DFT results

Ce₂USe₄ (space group I4̄2d, no. 122) by r2SCAN+rVV10 -> electrons per atom (filled shells, Se 4p) 4.5, band centre from the Fermi level (filled shells, Se 4p) -4.24 eV
Cs₂GdYO₄ (space group P3̄m1, no. 164) by r²SCAN -> electrons per atom (filled shells, Y 4d) 1.2, band centre from the valence band top (filled shells, Y 4d) -1.68 eV, electrons per atom (filled shells, O 2p) 5.1, band centre from the valence band top (filled shells, O 2p) -1.20 eV
Y₂FeCo₂ (space group Immm, no. 71) by r²SCAN -> electrons per atom (filled shells, Y 4d) 2.2, band centre from the Fermi level (filled shells, Y 4d) -2.03 eV, electrons per atom (filled shells, Fe 3d) 6.7, band centre from the Fermi level (filled shells, Fe 3d) -2.55 eV, electrons per atom (filled shells, Co 3d) 7.8, band centre from the Fermi level (filled shells, Co 3d) -2.12 eV
K₇Ta(SO₄)₆ (space group R3̄, no. 148) by r²SCAN -> electrons per atom (filled shells, O 2p) 4.9, band centre from the valence band top (filled shells, O 2p) -2.61 eV
TlAc₂AgS₄ (space group Cmcm, no. 63) by r2SCAN+rVV10 -> electrons per atom (filled shells, Ac 5f) 0.5, band centre from the valence band top (filled shells, Ac 5f) -2.66 eV, electrons per atom (filled shells, S 3p) 4.7, band centre from the valence band top (filled shells, S 3p) -1.97 eV
Na2TlIrCl8 (space group P2/m) by r2SCAN+rVV10 -> electrons per atom (filled shells, Tl 6s) 1.1, band centre from the valence band top (filled shells, Tl 6s) -6.61 eV, electrons per atom (filled shells, Tl 6p) 1.2, electrons per atom (filled shells, Ir 5d) 7.3, band centre from the valence band top (filled shells, Ir 5d) -2.55 eV, electrons per atom (filled shells, Cl 3p) 5.4
BaIrIn3 (space group Pnma) by r²SCAN -> electrons per atom (filled shells, Ba 5p) 5.9, band centre from the Fermi level (filled shells, Ba 5p) -13.75 eV, electrons per atom (filled shells, Ir 5d) 8.2, band centre from the Fermi level (filled shells, Ir 5d) -2.30 eV, electrons per atom (filled shells, In 5s) 1.2, band centre from the Fermi level (filled shells, In 5s) -5.47 eV
C₈H₃B₂Br₄MnO₃ (space group P1̄, no. 2) by r2SCAN+rVV10 -> electrons per atom (filled shells, C 2p) 2.6, band centre from the valence band top (filled shells, C 2p) -4.86 eV, electrons per atom (filled shells, O 2p) 4.4, band centre from the valence band top (filled shells, O 2p) -5.63 eV, electrons per atom (filled shells, Br 4p) 5.1, band centre from the valence band top (filled shells, Br 4p) -2.22 eV
HfTiPd2 (space group P4/mmm) by r²SCAN -> electrons per atom (filled shells, Hf 5d) 3.0, band centre from the Fermi level (filled shells, Hf 5d) -2.57 eV, electrons per atom (filled shells, Ti 3d) 2.8, band centre from the Fermi level (filled shells, Ti 3d) -1.61 eV, electrons per atom (filled shells, Pd 4d) 9.2, band centre from the Fermi level (filled shells, Pd 4d) -3.88 eV
CaLa3O4Se3 (space group Amm2) by r²SCAN -> electrons per atom (filled shells, Se 4p) 4.4, band centre from the Fermi level (filled shells, Se 4p) -2.09 eV
Ca2Pt8P (space group Amm2) by r²SCAN -> electrons per atom (filled shells, Pt 5d) 9.0, band centre from the Fermi level (filled shells, Pt 5d) -3.31 eV, electrons per atom (filled shells, P 3p) 3.5, band centre from the Fermi level (filled shells, P 3p) -5.65 eV
Ba₂HfTcO₆ (space group Fm3̄m, no. 225) by r²SCAN -> electrons per atom (filled shells, O 2p) 5.1, band centre from the valence band top (filled shells, O 2p) -3.60 eV
CaCo2Ge2 (space group P4/nmm) by r²SCAN -> electrons per atom (filled shells, Co 3d) 8.0, band centre from the Fermi level (filled shells, Co 3d) -1.76 eV, electrons per atom (filled shells, Ge 4s) 1.5, band centre from the Fermi level (filled shells, Ge 4s) -9.00 eV, electrons per atom (filled shells, Ge 4p) 3.2, band centre from the Fermi level (filled shells, Ge 4p) -3.32 eV
CuMnVS₄ (space group Imma, no. 74) by r²SCAN -> electrons per atom (filled shells, Cu 3d) 9.6, band centre from the Fermi level (filled shells, Cu 3d) -2.59 eV, electrons per atom (filled shells, Mn 3d) 5.2, band centre from the Fermi level (filled shells, Mn 3d) -3.78 eV, electrons per atom (filled shells, V 3d) 3.7, band centre from the Fermi level (filled shells, V 3d) -2.29 eV
KNaRuF₆ (space group P3̄1c, no. 163) by r²SCAN -> electrons per atom (filled shells, K 3p) 6.0, band centre from the valence band top (filled shells, K 3p) -12.19 eV, electrons per atom (filled shells, Ru 4d) 5.6, band centre from the valence band top (filled shells, Ru 4d) -4.14 eV, electrons per atom (filled shells, F 2p) 5.6, band centre from the valence band top (filled shells, F 2p) -4.76 eV
TiTa₃C₄ (space group Pm3̄m, no. 221) by r²SCAN -> electrons per atom (filled shells, Ti 3d) 2.7, band centre from the Fermi level (filled shells, Ti 3d) -3.80 eV, electrons per atom (filled shells, Ta 5d) 3.7, electrons per atom (filled shells, C 2p) 3.4, band centre from the Fermi level (filled shells, C 2p) -4.65 eV
C₂₀H₃₄N₄O₈ (space group P1̄, no. 2) by r2SCAN+rVV10 -> electrons per atom (filled shells, C 2p) 2.8, band centre from the valence band top (filled shells, C 2p) -4.59 eV, electrons per atom (filled shells, H 1s) 0.6, band centre from the valence band top (filled shells, H 1s) -5.42 eV, electrons per atom (filled shells, O 2p) 4.8, band centre from the valence band top (filled shells, O 2p) -2.55 eV
Ag₂HgSnF₈ (space group P2/m, no. 10) by r²SCAN -> electrons per atom (filled shells, Sn 5p) 0.7, band centre from the valence band top (filled shells, Sn 5p) -5.66 eV, electrons per atom (filled shells, F 2p) 5.6, band centre from the valence band top (filled shells, F 2p) -4.24 eV
Cs₂Co₂PdSe₄ (space group Fmmm, no. 69) by r2SCAN+rVV10 -> electrons per atom (filled shells, Se 4p) 4.7, band centre from the valence band top (filled shells, Se 4p) -3.34 eV
C₁₂H₃₀Cl₂N₂NiO₆ (space group P1̄, no. 2) by r2SCAN+rVV10 -> electrons per atom (filled shells, N 2p) 3.5, band centre from the valence band top (filled shells, N 2p) -5.31 eV, electrons per atom (filled shells, H 1s) 0.6, band centre from the valence band top (filled shells, H 1s) -5.98 eV, electrons per atom (filled shells, Ni 3d) 8.3, band centre from the valence band top (filled shells, Ni 3d) -1.67 eV
CdAs₂O₆ (space group P3̄1m, no. 162) by r²SCAN -> electrons per atom (filled shells, O 2p) 5.0, band centre from the valence band top (filled shells, O 2p) -2.46 eV
La₁₅In₄Ga (space group P4/mmm, no. 123) by r²SCAN -> electrons per atom (filled shells, In 5p) 2.1, band centre from the Fermi level (filled shells, In 5p) -1.20 eV, electrons per atom (filled shells, Ga 4s) 1.2, band centre from the Fermi level (filled shells, Ga 4s) -5.63 eV, electrons per atom (filled shells, Ga 4p) 2.1, band centre from the Fermi level (filled shells, Ga 4p) -1.18 eV
C₅H₇ClN₂O₃S (space group P2₁/c, no. 14) by r2SCAN+rVV10 -> electrons per atom (filled shells, N 2p) 3.9, band centre from the valence band top (filled shells, N 2p) -4.97 eV, electrons per atom (filled shells, S 3p) 1.5, band centre from the valence band top (filled shells, S 3p) -6.16 eV, electrons per atom (filled shells, Cl 3p) 5.0, band centre from the valence band top (filled shells, Cl 3p) -2.49 eV
HfGe (space group Pnma, no. 62) by r²SCAN -> electrons per atom (filled shells, Hf 5d) 3.2, band centre from the Fermi level (filled shells, Hf 5d) -2.82 eV, electrons per atom (filled shells, Ge 4s) 1.2, band centre from the Fermi level (filled shells, Ge 4s) -9.81 eV, electrons per atom (filled shells, Ge 4p) 2.9, band centre from the Fermi level (filled shells, Ge 4p) -3.99 eV